DFT results

Sr₂RuPbO₆ (space group #87) was studied in DFT (PBEsol), where its DOS at EF equals 0.237 states/eV per atom, its spin polarization ratio near the Fermi energy equals -56.67 % and its maximum local spin moment equals 1.629 μB.